Computed values

a free-standing (001) film of 6 cation layers cut from polar orthorhombic (Pca21) HfO2 (polar axis c, in-plane lattice relaxed, with areas as cut, bare, faces named by its polarization as cut) was studied in r²SCAN+rVV10 (remark: not checked against measurements; the film left that phase as it relaxed, and what it became depends on the search), where its average metal–oxygen bond distance for O bonded to 2 cations at the positively poled surface equals 1.99 Å, its mean Bader charge of 2-coordinate oxygen at the positively polarised face equals -1.25 e, its average metal–oxygen bond distance for O bonded to 3 cations at the positively poled surface equals 2.06 Å, its mean Bader charge of 3-coordinate oxygen at the positively polarised face equals -1.30 e, its average metal–oxygen bond distance for O bonded to 4 cations at the positively poled surface equals 2.21 Å and its mean Bader charge of 4-coordinate oxygen at the positively polarised face equals -1.37 e.